Simulation summary

r²SCAN predicts that LaScMg2 in P4/mmm has a reflectance (450 nm) of 58 %, a reflectance (550 nm) of 63 %, a reflectance (633 nm) of 65 % and a reflectance (650 nm) of 65 %.
r²SCAN gives La2GaGe3 in Fmmm a reflectance (450 nm) of 47 %, a reflectance (550 nm) of 52 %, a reflectance (633 nm) of 57 % and a reflectance (650 nm) of 59 %.
r²SCAN predicts that HfZr5Ga3 in P6_3/mcm has a reflectance (450 nm) of 51 %, a reflectance (550 nm) of 50 %, a reflectance (633 nm) of 49 % and a reflectance (650 nm) of 50 %.
r²SCAN predicts that Ca2IrPtZn in Imm2 has a reflectance (450 nm) of 42 %, a reflectance (550 nm) of 46 %, a reflectance (633 nm) of 49 % and a reflectance (650 nm) of 50 %.
r²SCAN predicts that Ir2MoAl in P4/mmm has a reflectance (450 nm) of 56 %, a reflectance (550 nm) of 63 %, a reflectance (633 nm) of 60 % and a reflectance (650 nm) of 58 %.
r²SCAN predicts that La5Cu4Zn in P4/mmm has a reflectance (450 nm) of 55 %, a reflectance (550 nm) of 54 %, a reflectance (633 nm) of 54 % and a reflectance (650 nm) of 54 %.
r²SCAN gives YbRhB4 in Pbam a reflectance (450 nm) of 41 %, a reflectance (550 nm) of 47 %, a reflectance (633 nm) of 46 % and a reflectance (650 nm) of 46 %.
r²SCAN predicts that VRuRhZn in F-43m has a reflectance (450 nm) of 70 %, a reflectance (550 nm) of 66 %, a reflectance (633 nm) of 63 % and a reflectance (650 nm) of 64 %.
r²SCAN gives Au7Zn2 in P-3m1 a reflectance (450 nm) of 50 %, a reflectance (550 nm) of 74 %, a reflectance (633 nm) of 88 % and a reflectance (650 nm) of 89 %.
r²SCAN+rVV10 gives GaGe2Bi in I-42d a reflectance (450 nm) of 47 %, a reflectance (550 nm) of 41 %, a reflectance (633 nm) of 42 % and a reflectance (650 nm) of 43 %.
r²SCAN predicts that Sr3LaSi8 in P-4m2 has a reflectance (450 nm) of 42 %, a reflectance (550 nm) of 46 %, a reflectance (633 nm) of 51 % and a reflectance (650 nm) of 52 %.
r²SCAN predicts that Li13Cd3 in Amm2 has a reflectance (450 nm) of 70 %, a reflectance (550 nm) of 75 %, a reflectance (633 nm) of 83 % and a reflectance (650 nm) of 85 %.
r²SCAN predicts that Pd3AuP8 in R-3 has a reflectance (450 nm) of 55 %, a reflectance (550 nm) of 54 %, a reflectance (633 nm) of 51 % and a reflectance (650 nm) of 51 %.
r²SCAN predicts that CrPtZn2 in Fm-3m has a reflectance (450 nm) of 50 %, a reflectance (550 nm) of 51 %, a reflectance (633 nm) of 55 % and a reflectance (650 nm) of 57 %.
r²SCAN predicts that Na4MgIn3 in P-4m2 has a reflectance (450 nm) of 69 %, a reflectance (550 nm) of 66 %, a reflectance (633 nm) of 69 % and a reflectance (650 nm) of 69 %.
r²SCAN predicts that SrCa5Zn4 in P4/mmm has a reflectance (450 nm) of 52 %, a reflectance (550 nm) of 58 %, a reflectance (633 nm) of 65 % and a reflectance (650 nm) of 68 %.
r²SCAN gives Ni4GaGe3 in Pmc2_1 a reflectance (450 nm) of 45 %, a reflectance (550 nm) of 52 %, a reflectance (633 nm) of 54 % and a reflectance (650 nm) of 54 %.
r²SCAN gives ZrAs2 in Pnma a reflectance (450 nm) of 52 %, a reflectance (550 nm) of 51 %, a reflectance (633 nm) of 50 % and a reflectance (650 nm) of 49 %.
r²SCAN gives BaPt2GeBi in P21/m a reflectance (450 nm) of 40 %, a reflectance (550 nm) of 53 %, a reflectance (633 nm) of 52 % and a reflectance (650 nm) of 52 %.
r²SCAN predicts that Y2Ir3Si4 in Cmce has a reflectance (450 nm) of 40 %, a reflectance (550 nm) of 44 %, a reflectance (633 nm) of 49 % and a reflectance (650 nm) of 51 %.
r²SCAN+rVV10 gives NiCoS4 in P2/m a reflectance (450 nm) of 50 %, a reflectance (550 nm) of 53 %, a reflectance (633 nm) of 52 % and a reflectance (650 nm) of 52 %.
r²SCAN predicts that ScMgNiRh in F-43m has a reflectance (450 nm) of 34 %, a reflectance (550 nm) of 51 %, a reflectance (633 nm) of 61 % and a reflectance (650 nm) of 62 %.
r²SCAN gives TiMnCoRh in F-43m a reflectance (450 nm) of 62 %, a reflectance (550 nm) of 61 %, a reflectance (633 nm) of 56 % and a reflectance (650 nm) of 55 %.
r²SCAN predicts that ZrCuGe in Pnma has a reflectance (450 nm) of 46 %, a reflectance (550 nm) of 48 %, a reflectance (633 nm) of 50 % and a reflectance (650 nm) of 49 %.
r²SCAN gives Sc6As2PSe3 in C2/m a reflectance (450 nm) of 33 %, a reflectance (550 nm) of 28 %, a reflectance (633 nm) of 25 % and a reflectance (650 nm) of 25 %.
r²SCAN predicts that NdZnIn in P6_3/mmc has a reflectance (450 nm) of 41 %, a reflectance (550 nm) of 44 %, a reflectance (633 nm) of 43 % and a reflectance (650 nm) of 44 %.
r²SCAN+rVV10 predicts that SrGe2As2 in R-3m has a reflectance (450 nm) of 56 %, a reflectance (550 nm) of 47 %, a reflectance (633 nm) of 46 % and a reflectance (650 nm) of 46 %.
r²SCAN gives NbRuPtZn in I-4m2 a reflectance (450 nm) of 56 %, a reflectance (550 nm) of 56 %, a reflectance (633 nm) of 56 % and a reflectance (650 nm) of 57 %.
r²SCAN gives Ca2Pt2Sn3 in C2/m a reflectance (450 nm) of 53 %, a reflectance (550 nm) of 53 %, a reflectance (633 nm) of 57 % and a reflectance (650 nm) of 57 %.
r²SCAN predicts that BaNi2Ir in R-3m has a reflectance (450 nm) of 54 %, a reflectance (550 nm) of 56 %, a reflectance (633 nm) of 58 % and a reflectance (650 nm) of 59 %.
r²SCAN gives LaZn4Ga2 in Cmmm a reflectance (450 nm) of 63 %, a reflectance (550 nm) of 61 %, a reflectance (633 nm) of 63 % and a reflectance (650 nm) of 62 %.
r²SCAN predicts that RhZn2 in I4_1/amd has a reflectance (450 nm) of 46 %, a reflectance (550 nm) of 46 %, a reflectance (633 nm) of 54 % and a reflectance (650 nm) of 56 %.